{"compound": "BaYAgSe3", "space_group": "Cmcm, #63", "system": "biaxial ε_∥ = +2%, (001) plane", "method": "r2SCAN", "longest Ag bond length in the first coordination shell [Å]": 2.670, "ε_⊥ (normal to the (001) plane) [%]": -1.099}
{"compound": "Ag2CuAu9", "space_group": "C2/m, #12", "system": "biaxial ε_∥ = +0.75%, (100) plane", "method": "r2SCAN", "longest Ag bond length in the first coordination shell [Å]": 2.937, "ε_⊥ (normal to the (100) plane) [%]": -0.880}
{"compound": "AgCu4NiSn2", "space_group": "Pm", "system": "-1% biaxial strain in the (010) plane", "method": "r2SCAN", "longest Ag bond length in the first coordination shell [Å]": 2.857, "ε_⊥ (normal to the (010) plane) [%]": 0.964}
{"compound": "Ag2Zn2AlGaSe6", "space_group": "P1, #1", "system": "under uniaxial strain of -1.5% in the [010] direction", "method": "HSE06", "longest Ag bond length in the first coordination shell [Å]": 2.661, "average lateral strain [%]": 0.499}
{"compound": "Ni3AgSb2Bi", "space_group": "Cm, #8", "system": "under uniaxial strain of +1.5% in the [001] direction", "method": "r2SCAN", "longest Ag bond length in the first coordination shell [Å]": 3.369, "average lateral strain [%]": -0.550}
{"compound": "Ag2SnSSe2", "space_group": "Cmc21, #36", "method": "HSE06", "longest Ag bond length in the first coordination shell [Å]": 2.715}
{"compound": "Ag9Cu3Sn4", "space_group": "Pm", "system": "-4.5% biaxial strain in the (010) plane", "method": "r2SCAN", "longest Ag bond length in the first coordination shell [Å]": 3.030, "ε_⊥ (normal to the (010) plane) [%]": 5.767}
{"compound": "Ag7Cu3", "space_group": "C2/m, #12", "system": "under an applied pressure of 12 GPa", "method": "r2SCAN", "longest Ag bond length in the first coordination shell [Å]": 2.920, "relative volume variation [%]": -7.989}
{"compound": "Ag2CdZn3Ga2S8", "space_group": "P1, #1", "method": "HSE06", "longest Ag bond length in the first coordination shell [Å]": 2.578}
{"compound": "SrLaAgSe3", "space_group": "C2/m, #12", "system": "biaxial ε_∥ = -1.5%, (010) plane", "method": "HSE06", "longest Ag bond length in the first coordination shell [Å]": 2.776, "ε_⊥ (normal to the (010) plane) [%]": 1.033}
{"compound": "Ag4SiGeS6", "space_group": "Cm, #8", "system": "under an applied pressure of 4 GPa", "method": "r2SCAN", "longest Ag bond length in the first coordination shell [Å]": 2.660, "relative volume variation [%]": -7.231}
{"compound": "Pd4Ag5", "space_group": "C2/m, #12", "system": "biaxial ε_∥ = -0.75%, (001) plane", "method": "r2SCAN", "longest Ag bond length in the first coordination shell [Å]": 2.867, "ε_⊥ (normal to the (001) plane) [%]": 0.903}
{"compound": "TaCoAg", "space_group": "Cmcm, #63", "system": "under uniaxial strain of -1.6% in the [010] direction", "method": "r2SCAN", "longest Ag bond length in the first coordination shell [Å]": 3.217, "average lateral strain [%]": 0.390}
{"compound": "Ag3PSe4", "space_group": "Pmn21, #31", "method": "r2SCAN", "longest Ag bond length in the first coordination shell [Å]": 3.249}
{"compound": "AgCuSe6", "space_group": "C2/m", "system": "+1% biaxial strain in the (100) plane", "method": "r²SCAN+rVV10", "longest Ag bond length in the first coordination shell [Å]": 2.629, "ε_⊥ (normal to the (100) plane) [%]": -1.029}
{"compound": "Ni2AgCu5", "space_group": "Pmm2, #25", "method": "r2SCAN", "longest Ag bond length in the first coordination shell [Å]": 2.788}
{"compound": "NiPtAg4Cu10", "space_group": "Pm, #6", "system": "under uniaxial strain of -3% in the [001] direction", "method": "r2SCAN", "longest Ag bond length in the first coordination shell [Å]": 2.854, "average lateral strain [%]": 0.981}
{"compound": "Ag2ZnSiSe2Te2", "space_group": "C2, #5", "system": "under uniaxial strain of +2% in the [100] direction", "method": "r2SCAN", "longest Ag bond length in the first coordination shell [Å]": 2.772, "average lateral strain [%]": -0.763}
{"compound": "V6Cu3Ag", "space_group": "Amm2", "system": "+2% biaxial strain in the (100) plane", "method": "r2SCAN", "longest Ag bond length in the first coordination shell [Å]": 3.048, "ε_⊥ (normal to the (100) plane) [%]": -1.631}
{"compound": "Ag2CdGeSe3Te", "space_group": "Cm", "system": "-0.5% uniaxial strain along [100]", "method": "HSE06", "longest Ag bond length in the first coordination shell [Å]": 2.775, "average lateral strain [%]": 0.178}
{"compound": "Ni4AgPdSn8", "space_group": "C2/m, #12", "system": "biaxial ε_∥ = -2%, (001) plane", "method": "r2SCAN", "longest Ag bond length in the first coordination shell [Å]": 2.870, "ε_⊥ (normal to the (001) plane) [%]": 1.864}
{"compound": "Ag5Sn2", "space_group": "P-1, #2", "system": "biaxial ε_∥ = -1.6%, (010) plane", "method": "r2SCAN", "longest Ag bond length in the first coordination shell [Å]": 3.204, "ε_⊥ (normal to the (010) plane) [%]": 2.604}
{"compound": "AgRu2Al3In", "space_group": "Amm2", "system": "+3.6% biaxial strain in the (001) plane", "method": "r2SCAN", "longest Ag bond length in the first coordination shell [Å]": 3.394, "ε_⊥ (normal to the (001) plane) [%]": -3.512}
{"compound": "Mn4Pt2CuAg", "space_group": "C222, #21", "system": "biaxial ε_∥ = +1%, (001) plane", "method": "PBEsol", "longest Ag bond length in the first coordination shell [Å]": 2.740, "ε_⊥ (normal to the (001) plane) [%]": -0.539}